low-cristobalite SiO2 (101) facet terminated by single silanols at 4.9/nm², N atom (in a molecule with no bond to the surface; bonded to 2 C and Si; accepting an H bond from O) of intact adsorbed SiMe2(NMe2)2, areal coverage of 0.61 per square nanometer by PBEsol ΔSCF on r2SCAN+rVV10 geometries (remark: not checked against measurements) => N 1s CLS (ref.: N bonded to 2 C and 1 Si in BDMADMS gas) 0.73 eV